## Cu2CdGeSSe3 [Cm]
PBEsol+D3(BJ) results
remark: doubtful: it includes the strain energy of another functional's geometry
E_f: -0.3 eV atom⁻¹

## ordered Mg₀.₅Zn₀.₅La [P4/mmm, tetragonal]
DFT (PBEsol) results
E_f: -0.2 eV atom⁻¹

## ordered Sn₀.₂Ge₀.₈Te [Cm, monoclinic]
rev-vdW-DF2 results
remark: doubtful: it includes the strain energy of another functional's geometry
E_f: -0.1 eV atom⁻¹

## ScPd2AgGa2 [P-3m1]
OFR2 results
remark: doubtful: it includes the strain energy of another functional's geometry
E_f: -0.6 eV atom⁻¹

## ZrW₂MoS₈ [Pmm2, orthorhombic]
r²SCAN+D3(BJ) results
E_f: -1.1 eV atom⁻¹

## Sr₂PdAg [P4/mmm, tetragonal]
PET-OMAD-S (machine-learned potential) results
E_f: -0.4 eV atom⁻¹

## Cr₂Pd₅Pt [I4/mmm, tetragonal]
DFT (PBEsol) results
remark: not the ground state
E_f: -0.1 eV atom⁻¹

## NiAgCu₂ [R3m, rhombohedral]
DFT (r2SCAN) results
E_f: 0.2 eV atom⁻¹

## ordered Sr₂SnSb₀.₅P₁.₅ [Cm, monoclinic]
DFT (r2SCAN) results
E_f: -0.9 eV atom⁻¹

## CaMg3Cu3 [P63/m]
r²SCAN+D3(BJ)-ATM results
E_f: 0.0 eV atom⁻¹

## Au₂Cu₂Sn₃Bi [P3m1, trigonal]
DFT (PBEsol) results
E_f: -0.1 eV atom⁻¹

## La3FeAl3Si2 [P-62m]
DFT (PBEsol) results
E_f: -0.5 eV atom⁻¹

## BeHgS₂ [R3m, rhombohedral]
DFT (r2SCAN) results
E_f: -0.6 eV atom⁻¹

## CaZnGe [P6̄m2, hexagonal]
DFT (LDA) results
remark: doubtful: it includes the strain energy of another functional's geometry
E_f: -0.6 eV atom⁻¹

## MgCdZn₄O₆ [Cmmm, orthorhombic]
DFT (r2SCAN) results
E_f: -1.7 eV atom⁻¹

## Mg₂Au₃Cu [Cmmm, orthorhombic]
DFT (PBEsol) results
E_f: -0.4 eV atom⁻¹